Q: What does HSE06 on r2SCAN geometries give for an O atom (bonded to 1 Ga and 3 Zn; 2.94 Å from the defect) at interstitial H (charge -1; as a hydroxyl; nearest metals Ga at 2.4 Å, Zn at 2.5 Å, Zn at 2.5 Å, Zn at 2.9 Å and Ga at 3.1 Å) in low-density amorphous structure of InGaZnO<sub>4</sub> at 5.53 grams per cubic centimetre (remark: such values missed their lab check; a learned potential made the glass; it may ionize in a larger cell; metals trap two of the electrons, and in HSE06 such forms are almost never as stable as charge +1; includes a lasting rearrangement of the glass; the sign means little, as η is near 1)?
A: The quadrupole coupling C_Q of ¹⁷O is -3.09 MHz.